DFT results

PBE+SOC run on tetragonal WSi₂, [100] axis strained uniaxially by -1% finished: D(E) averaged from about 0.2 eV below to about 0.2 eV above EF = 0.089 states/eV per atom
PBE run on rock-salt CrN (Fm-3m), -3% uniaxial strain along [111] (remark: not the ground state; doubtful: the average over energy may be far from the value at the Fermi level itself, and can even change the other way) finished: D(E) averaged from about 0.2 eV below to about 0.2 eV above EF = 1.141 states/eV per atom
r2SCAN run on Sr₃Ga intermetallic (Fm-3m) finished: D(E) averaged from about 0.2 eV below to about 0.2 eV above EF = 0.730 states/eV per atom, mean Fermi velocity ⟨vF⟩ = 3.881 10⁵ m/s
PBEsol run on FePtPdNi intermetallic (Pmmm) finished: D(E) averaged from about 0.2 eV below to about 0.2 eV above EF = 0.840 states/eV per atom, mean Fermi velocity ⟨vF⟩ = 3.019 10⁵ m/s, spin polarization around the Fermi energy = -55.90 %, maximum local spin moment = 3.223 μ_B
PBE run on TeMoSe6 (Pmm2) finished: D(E) averaged from about 0.2 eV below to about 0.2 eV above EF = 0.643 states/eV per atom
r2SCAN run on titanium hafnium niobium carbide (TiHf₂NbC₄) (C2/m), +1.6% biaxial strain parallel to (100) finished: D(E) averaged from about 0.2 eV below to about 0.2 eV above EF = 0.218 states/eV per atom, E_strain = 10.67 meV atom⁻¹, mean biaxial stress (tension positive) = 8.964 GPa
LDA (VWN) run on Ru₄Pt intermetallic (P-3m1) finished: D(E) averaged from about 0.2 eV below to about 0.2 eV above EF = 0.984 states/eV per atom
PBEsol run on L12 ScIr3 (Pm-3m) finished: D(E) averaged from about 0.2 eV below to about 0.2 eV above EF = 1.005 states/eV per atom, mean Fermi velocity ⟨vF⟩ = 4.180 10⁵ m/s